Calculated properties

* hydroxylated w-ZnO(0001) with a bridging OH coverage of 5.6 nm⁻², surface Zn atom (bonded to 5 O; 1.2 Å below the adsorbate-free surface's top heavy atom; one of 2 alike) beside the adsorbed product of the step O-H* + O-InMe2* → (O)2InMe* + CH4 (earlier: InMe3 binds at O-H and loses Me as CH4), adsorbed at a surface density of 0.92 × 10¹⁴ per cm²: r²SCAN ΔSCF on r²SCAN+rVV10 geometries (remark: its lab check passed, but had no case like this; the slab has an unscreened polarization field; the product may have lower forms) final-state (screening) part of the Zn 2p3/2 shift (relative to the substrate's own line) 0.23 eV
* reaction Ni(tmeda)Cl2(g) + 5/3 Al(CH3)3(g) → NiAl(s) + 2/3 AlCl3(g) + tmeda(g) + 5/2 C2H4(g) + 5/2 H2(g), tmeda: tetramethylethylenediamine: optB88-vdW//rev-vdW-DF2 (remark: this method missed its lab check, putting depositions too far uphill) electronic reaction energy 0.08 eV, reaction free energy with each gas at 1 bar (200 °C) -2.63 eV, reaction free energy with each gas at 1 bar (300 °C) -3.09 eV, reaction free energy with each gas at 1 bar (400 °C) -3.54 eV
* the aqueous oxidation of the Si-Ge bond of Si(GeH3)(OH)2-GeH3 (a cluster model of SiGe) by H2O2, 2 further explicit waters, etchant at 1 mol/L, multistep oxidation: PBE0-D3(BJ)/SMD//B3LYP-D4 (remark: this method missed its lab check; a lower path may exist; ωB97M-V's barriers for Ge and SiGe are far above those from measured etch rates) Gibbs energy barrier at 25 °C (largest rise from the reactants or any minimum reached first) 101.1 kJ/mol, log10 of the Eyring rate per bond in s⁻¹ (25 °C, 1 mol/L of etchant) -4.9
* AlHI2 adsorbed on Al/Cu-terminated θ-CuAl2(101): rev-vdW-DF2 zero-point energy change on adsorption 0.01 eV, net Bader charge on the adsorbate -0.22 e, work function change on adsorption (one adsorbate per 1.41 nm²) 0.12 eV, highest harmonic wavenumber of the adsorbate 1855 cm-1
* 4H-silicon carbide, Si–O defect pair (Si_C–O_i), 4H polytype, charge -1, spin 1/2, on the hexagonal site of C, about Cs symmetry, nucleus: Si with 3 C at 1.86 to 1.89 Å and 1 Si at 2.22 Å, 2.22 Å from the atom with the most spin: DD-PBE0 on HSE06 geometries (remark: this charge is never the stable one; the isotropic part lacks core polarization) isotropic ²⁹Si hyperfine coupling a -172 MHz, axial ²⁹Si hyperfine coupling b (A∥ = a + 2b) -28.2 MHz
* (100)-oriented anatase TiO2/SiO2 superlattice, 2 and 1 cation planes in turn, stress-free, space group P1, the ideal anatase cell's axes: LDA (remark: the same calculation in r2SCAN+rVV10 missed its lab check) soft-mode frequency along a 277 cm-1, soft-mode frequency along b 150 cm-1, soft-mode frequency along c 326 cm-1, soft-mode share of the ionic permittivity along a 0.29, soft-mode share of the ionic permittivity along b 0.11, soft-mode share of the ionic permittivity along c 0.10
* a-Ga-Zn-O (cation ratio Ga:Zn = 1:2), O atom (neighbours Ga at 1.86 Å (which has 4 O), Zn at 1.93 Å (4 O), Zn at 1.95 Å (4 O)), sample 4, generated by quenching, no defect introduced: HSE06 ΔSCF on r²SCAN geometries (remark: not checked against measurements; a learned potential made the glass) core-level O 1s binding-energy shift (relative to its element's mean in the defect-free film) -0.16 eV
* alpha-aluminium oxide (R-3c), Si–Si defect pair (Si_Al–Si_Al), charge +1, spin 1/2, about C1 symmetry, nucleus: O with 1 Si at 1.73 Å and 3 Al at 1.89 to 2.07 Å, 1.73 Å from the atom with the most spin: r²SCAN on HSE06 geometries (remark: this charge is never the stable one) net spin on the atom (in its Voronoi cell) 0.052 electrons
* GeS2 (amorphous), one H2O molecule, at one cell's bottleneck, in a ring of 9 Ge and 9 S atoms, centred 2.72 Å from the nearest atom of the undisturbed glass, closest contact H to S 2.31 Å: r²SCAN+rVV10 (remark: not checked against measurements; a learned potential made the glass; a lower path may be missing) barrier to permeation (highest point of the easiest path through the glass, relative to the free gas) -0.15 eV, barrier to diffusion (highest point of the easiest path through the glass, relative to the lowest site) 0.49 eV, zero-point correction to the barrier to permeation 0.05 eV
* the product complex of the gas-phase ligand exchange MoI4 + Zn(C2H5)2 → Mo(C2H5)I3 + Zn(C2H5)I, triplet: ωB97X-D3(BJ) entropy at 298 K and 1 bar relative to the separated reactants -183.4 J/(mol K), Mo-C distance (additional bond between the two reactants) 2.47 Å, Mo-C Mayer bond order (additional bond between the two reactants) 0.26, Mo-H distance (additional bond between the two reactants) 2.05 Å, Mo-H Mayer bond order (additional bond between the two reactants) 0.21, I-Zn distance (shorter additional bond between the two reactants) 2.75 Å
* reaction Ir(Me-amd)(CO)2* → Ir(CO)2* + Me-amd* on Ir(111) precovered with 5.0 C2H5 per nm², 1.61 nm² cell, Me-amd: N,N'-dimethylacetamidinate: r²SCAN+rVV10//rev-vdW-DF2 (remark: the same calculation in rev-vdW-DF2 missed its lab check on clean surfaces' barriers; the barrier may be far too high, as the path may not begin at the reactant's lowest pose; the saddle has no imaginary mode on a rigid slab; the saddle is mainly another motion than the bond's breaking) activation barrier from the adsorbed reactant 1.36 eV, energy of the transition state relative to the gas-phase reactant -0.60 eV, energy of the transition state less that on the clean surface, both relative to the gas 3.11 eV
* amorphous In-Ga-Zn-O (In:Ga:Zn = 10:1:1), In atom (bonded to 5 O at 2.06 to 2.31 Å), sample 7, generated by quenching, no defect introduced: LAK on r²SCAN geometries (remark: such values missed their lab check, which had only other elements; a learned potential made the glass; the sign means little, as η is near 1) quadrupole coupling C_Q of ¹¹⁵In 132 MHz
* gaseous Cu(vtms), name: (vinyltrimethylsilane)copper: G0W0@ωB97X-D3(BJ)//ωB97X-D3(BJ) (remark: not checked against measurements) binding energy of occupied level 7 (counted from the highest, with levels of like energy grouped) 11.3 eV, binding energy of occupied level 8 (counted from the highest, with levels of like energy grouped) 11.8 eV, binding energy of occupied level 9 (counted from the highest, with levels of like energy grouped) 13.9 eV, binding energy of occupied level 10 (counted from the highest, with levels of like energy grouped) 14.1 eV, binding energy of occupied level 11 (counted from the highest, with levels of like energy grouped) 14.5 eV, binding energy of occupied level 12 (counted from the highest, with levels of like energy grouped) 14.9 eV
* HfO2 (hafnium dioxide) (Pca2_1), Mg–Si defect pair (Mg_Hf–Si_Hf), charge -3, spin 1/2, about C1 symmetry, nucleus: Mg with 6 O at 2.11 to 2.27 Å, part of the defect, 3.19 Å from the atom with the most spin: r²SCAN on HSE06 geometries (remark: the electron may be partly the host's own; the isotropic part lacks core polarization) isotropic ²⁵Mg hyperfine coupling a -1.50 MHz, axial ²⁵Mg hyperfine coupling b (A∥ = a + 2b) -0.17 MHz
* aqueous cleavage of the Sn-O bond of Sn(OH)3-OSn(OH)2CH3 (a cluster model of a tin-oxo resist) by acid hydrolysis with H3O⁺, hydrolysis reaction, 3 additional explicit waters, etchant concentration 1 mol/L: LC-ωPBE-D3(BJ)/SMD//B3LYP-D4 (remark: this method missed its lab check; includes the metal's uptake of water; the metal may hold too few waters; forms with a further bridge, which can be much lower, were left out) Gibbs energy of the reactant complex relative to the separated reactants (25 °C) -57.2 kJ/mol, Gibbs energy of the transition state relative to the separated reactants (Sn-O breaks, 25 °C) -26.9 kJ/mol, Gibbs energy of the product complex relative to the separated reactants (25 °C) -49.4 kJ/mol
* α-quartz SiO2(0001) surface with 9.7 geminal OH groups per nm², etch step (*O)2SiF(OH) + HF(g) + H2O(g) → (*O)2SiF2 + H2O(g) + H2O(g) (HF replacing OH, with H2O as the proton's relay), 1.44 nm² surface cell: HSE06-D3(BJ)//r²SCAN+rVV10 calculated gap of the thin slab with its surface states (before the step) 7.45 eV, highest occupied level of the slab (before the step, relative to vacuum) -9.12 eV, lowest unoccupied level of the slab (before the step, relative to vacuum) -1.67 eV, calculated gap of the thin slab with its surface states (after the step, with any gaseous product gone) 7.41 eV, highest occupied level of the slab (after the step, with any gaseous product gone, relative to vacuum) -9.09 eV, lowest unoccupied level of the slab (after the step, with any gaseous product gone, relative to vacuum) -1.68 eV